Simulation summary

According to DD-r²SCAN, F on O's site next to Zr on Al's site in α-Al2O3 (R-3c) (in its lowest form at each charge) (remark: the spin is unsure; not checked against measurements) has a (0/+1) thermodynamic transition level above the valence band edge of 7.81 eV, a d(ET − EV)/dp, +1/0 level of 18 meV/GPa and a pressure coefficient of EC − ε(+1/0) of 32 meV/GPa.
At the r²SCAN with HSE06 band edges level, K substituting for Ga (K_Ga) in cubic ordered Ga0.75Al0.25P (#215) (alloy with an ordered atomic arrangement) shows a (0/+1) thermodynamic transition level above the valence band edge of 0.33 eV, a (0/+1) thermodynamic transition level below the conduction band edge of 1.95 eV, a (-1/0) thermodynamic transition level above the valence band edge of 0.86 eV, a (-1/0) thermodynamic transition level below the conduction band edge of 1.43 eV, a (-2/-1) thermodynamic transition level above the valence band edge of 1.29 eV and a (-2/-1) thermodynamic transition level below the conduction band edge of 1.00 eV.
At the DFT-HSE06 level, Ga substituting for Si next to Ga substituting for Si (Ga_Si–Ga_Si) in alpha-quartz silicon dioxide (#154) (minimum-energy configuration at every charge state) (remark: the pair may not be bound; not checked against measurements) shows a (-2/-1) thermodynamic transition level above the valence band edge of 3.38 eV, a d(ET − EV)/dp, -1/-2 level of -12 meV/GPa and a pressure coefficient of EC − ε(-1/-2) of 117 meV/GPa.
At the DD-RSH-CAM level, Ga substituting for Ta (Ga_Ta) in ferroelectric lithium tantalate (#161) shows a (+2/+3) thermodynamic transition level above the valence band edge of 2.10 eV, a (+2/+3) thermodynamic transition level below the conduction band edge of 4.44 eV, a (-2/+2) thermodynamic transition level above the valence band edge of 2.35 eV and a (-2/+2) thermodynamic transition level below the conduction band edge of 4.19 eV.
According to DD-r²SCAN, Ti substituting for Ga next to an O vacancy (Ti_Ga–V_O) in beta-gallium(III) oxide (6 O around the Ga site (mean 2.00 Å) and 4 Ga around the O site (mean 2.01 Å), M = 1 μ_B for charge +2, 0 μ_B for charge +1, charge +1 in its metastable form) (remark: one charge is never the lowest (negative U); it has rearranged away from the named sites; the pair isn't bound at some charges) has a (+1/+2) thermodynamic transition level above the valence band edge of 3.63 eV and a (+1/+2) thermodynamic transition level below the conduction band edge of 1.91 eV.
At the DFT-HSE06 level, Sr substituting for Hf next to W substituting for Hf (Sr_Hf–W_Hf) in m-hafnia (minimum-energy configuration at every charge state) (remark: not checked against measurements) shows a (-2/-1) thermodynamic transition level above the valence band edge of 4.00 eV, a d(ET − EV)/dp, -1/-2 level of 24 meV/GPa and a pressure coefficient of EC − ε(-1/-2) of -24 meV/GPa.
According to DD-r²SCAN, Ga substituting for Mg next to Ga substituting for Mg (Ga_Mg–Ga_Mg) in magnesia (minimum-energy configuration at every charge state) (remark: the pair may not be bound; not checked against measurements) has a (0/+2) thermodynamic transition level above the valence band edge of 6.82 eV, a d(ET − EV)/dp, +2/0 level of 38 meV/GPa and a pressure coefficient of EC − ε(+2/0) of 26 meV/GPa.
According to G0W0 from r²SCAN + r²SCAN relaxation energies, vanadium substituting for Zr in zircon-type ZrSiO4 (remark: less sure for a partly filled d or f shell; the host's gap may be too narrow; not converged with the cell's size; not checked against measurements) has a (0/+1) thermodynamic transition level above the valence band edge of 1.91 eV.
At the PBEsol on r²SCAN geometries level, interstitial Ag in amorphous TiO2 (energetically preferred site of each cell, arithmetic mean over cells) (remark: not checked against measurements; a learned potential made the glass; charge or spin leaves the guest in some cells) shows a (+1/+2) thermodynamic transition level above the valence band edge of 0.65 eV.
At the DFT-r2SCAN level, substitutional Bi next to substitutional Sb (Bi_Si–Sb_Si) in silicon (total spin moment of 0 μB in the +2 charge state and 1 μB in the +1 charge state) (remark: the pair isn't bound at some charges; depends on the cell's size; this method missed its lab check) shows a (+1/+2) thermodynamic transition level above the valence band edge of 0.46 eV and a (+1/+2) thermodynamic transition level below the conduction band edge of 0.32 eV.
At the DFT-HSE06 level, Sn substituting for Ga next to a Ga vacancy (Sn_Ga–V_Ga) in gallium(III) arsenide (minimum-energy configuration at every charge state) shows a (-1/0) thermodynamic transition level above the valence band edge of 0.29 eV, a d(ET − EV)/dp, 0/-1 level of -17 meV/GPa and a pressure coefficient of EC − ε(0/-1) of 134 meV/GPa.
According to DFT-HSE06, Sn substituting for In next to interstitial H (Sn_In–H_i) in indium(III) phosphide (minimum-energy configuration at every charge state) (remark: the pair may not be bound) has a (0/+2) thermodynamic transition level above the valence band edge of 0.74 eV, a d(ET − EV)/dp, +2/0 level of -25 meV/GPa and a pressure coefficient of EC − ε(+2/0) of 114 meV/GPa.
According to r²SCAN+rVV10, zirconium atom replacing sulfur in a free-standing 2H-MoS2 monolayer (remark: such values missed their lab check) has a (0/+1) thermodynamic transition level above the valence band edge of 0.14 eV, a (0/+1) thermodynamic transition level below the conduction band edge of 1.63 eV and an ε(+1/0) vs. vacuum of -6.02 eV.
At the G0W0 from r²SCAN + r²SCAN relaxation energies level, interstitial Ru in Dy2O3 (Ia-3) (remark: a lower state may be missing; less sure for a partly filled d or f shell; the host's gap may be too narrow; not converged with the cell's size; not checked against measurements) shows a (+1/+2) thermodynamic transition level above the valence band edge of 3.73 eV.
At the r²SCAN+rVV10 with spin–orbit coupling level, Al_Sn point defect in suspended monolayer SnO (remark: the same atoms are lower as another defect; such values missed their lab check) shows a (-1/0) thermodynamic transition level above the valence band edge of 2.62 eV, a (-1/0) thermodynamic transition level below the conduction band edge of 0.78 eV and an ε(0/-1) vs. vacuum of -3.24 eV.
According to r²SCAN+rVV10 with spin–orbit coupling, an adatom of Sc on free-standing monolayer 2H-MoTe2 (remark: such values missed their lab check) has a (+1/+2) thermodynamic transition level above the valence band edge of -0.20 eV, a (+1/+2) thermodynamic transition level below the conduction band edge of 1.24 eV and an ε(+2/+1) vs. vacuum of -5.14 eV.
According to PBEsol on r²SCAN geometries, W_i in a-SiCN:H ([H] = 21 at.%) (energetically preferred site of each cell, arithmetic mean over cells) (remark: not checked against measurements; the glass is a bond-switching model; the guest binds to a flaw of the glass in some cells; inside a band) has a (+3/+4) thermodynamic transition level above the valence band edge of -0.76 eV and a (+2/+3) thermodynamic transition level above the valence band edge of -0.33 eV.
According to r²SCAN with HSE06 band edges, W substituting for Hf (W_Hf) in zircon-type hafnium orthosilicate (remark: spin-orbit coupling matters here, and is left out; less sure for a partly filled d or f shell; the host's gap may be too narrow) has a (+1/+2) thermodynamic transition level above the valence band edge of 2.66 eV, a (+1/+2) thermodynamic transition level below the conduction band edge of 4.58 eV, a (0/+1) thermodynamic transition level above the valence band edge of 3.97 eV, a (0/+1) thermodynamic transition level below the conduction band edge of 3.28 eV, a (-1/0) thermodynamic transition level above the valence band edge of 5.33 eV and a (-1/0) thermodynamic transition level below the conduction band edge of 1.92 eV.
At the DD-RSH-CAM level, interstitial Pd (Pd_i) in ordered Hf0.5Zr0.5O2 (#4) (alloy with an ordered atomic arrangement) (remark: a lower state may be missing; less sure for a partly filled d or f shell; the guest may have taken a host atom's site; this method missed its lab check) shows a (-2/0) thermodynamic transition level above the valence band edge of 5.16 eV and a (-2/0) thermodynamic transition level below the conduction band edge of 1.56 eV.